Simulation summary

Q: What does revPBE give for tellurium replacing arsenic (Te(As)) (site 1 of 2) in In4PAs3 (space group Pmm2, No. 25) (1 out of 12)?
A: The calculated gap between filled and empty levels is 0.000 eV.

Q: What does r²SCAN+rVV10 give for a neutral Si-on-Sn antisite in Si2GeSn (space group P3m1) (36-atom cell)?
A: The calculated gap between filled and empty levels is 0.028 eV.

Task: estimate the GGA-PBEsol result for Sb2SSeTe (space group P-1, No. 2).
Answer: calculated gap between filled and empty levels 0.000 eV

Q: What does GGA-PBEsol give for a neutral germanium antisite on the silicon site (Ge(Si)) in Ru4GeSi3 (space group R3, No. 146) (32-atom simulation cell)?
A: The calculated gap between filled and empty levels is 0.199 eV.